SnCsSbBr6 (P312, #149) by r2SCAN meta-GGA => second-order elastic constant C33 9.43 GPa, second-order elastic constant C44 4.88 GPa, Poisson's ratio νH in the Hill approximation 0.405, polycrystalline longitudinal elastic wave velocity vl 1.932 km/s, polycrystalline transverse sound velocity 0.773 km/s, Debye temperature (elastic) 74.06 K
MoTi4 (R-3m, #166) by HSE06 hybrid DFT => second-order elastic constant C33 266.1 GPa, second-order elastic constant C44 45.40 GPa, Poisson's ratio νH in the Hill approximation 0.341, polycrystalline longitudinal elastic wave velocity vl 6.071 km/s, polycrystalline transverse sound velocity 2.979 km/s, Debye temperature (elastic) 390.6 K [experiment: Ti0.8Mo0.2 (alloy, bcc (β), Im-3m): Debye temperature 305 K (calorimetric, low-temperature specific heat)]
NiZr2As2 (P6_3/mmc, #194) by r2SCAN meta-GGA => second-order elastic constant C33 174.1 GPa, second-order elastic constant C44 93.56 GPa, Poisson's ratio νH in the Hill approximation 0.284, polycrystalline longitudinal elastic wave velocity vl 5.758 km/s, polycrystalline transverse sound velocity 3.161 km/s, Debye temperature (elastic) 403.9 K
Mo2SnSe8 (P-3m1, #164) by rVV10 => second-order elastic constant C33 30.82 GPa, second-order elastic constant C44 8.68 GPa, Poisson's ratio νH in the Hill approximation 0.422